Computed values

[r2SCAN meta-GGA] Sc3AsSe2 (space group Immm): shortest Sc–As bond length = 2.66 angstrom, shortest Sc–Se bond length = 2.73 angstrom
[r2SCAN meta-GGA] tetragonal PTO (space group #99): shortest Ti–O bond length = 1.74 angstrom, shortest Pb–O bond length = 2.48 angstrom
[r2SCAN+rVV10] Na2SnBr6 (space group #162): shortest Sn–Br bond length = 2.63 angstrom, shortest Na–Br bond length = 2.92 angstrom
[r2SCAN+U] MnTi2O4 (space group #88): shortest Ti–O bond length = 2.00 angstrom, shortest Mn–O bond length = 2.06 angstrom
[r2SCAN+rVV10] TlUBr6 (space group #9): shortest U–Br bond length = 2.67 angstrom, shortest Tl–Br bond length = 3.29 angstrom
[r2SCAN meta-GGA] chromium dioxide (CrO2) (space group #62): shortest Cr–O bond length = 1.85 angstrom
[r2SCAN+rVV10] Y2FeCo (space group #160): shortest Fe–Co bond length = 2.22 angstrom, shortest Y–Co bond length = 2.91 angstrom, shortest Y–Fe bond length = 2.91 angstrom
[r2SCAN+U] β-chromium(III) phosphate: shortest P–O bond length = 1.51 angstrom, shortest Cr–O bond length = 1.93 angstrom